Computed values

## AlAgGeSe4 [I-4]
r2SCAN meta-GGA results
lowest optical-branch frequency at the BZ center (negative for an imaginary mode): 49.28 1/cm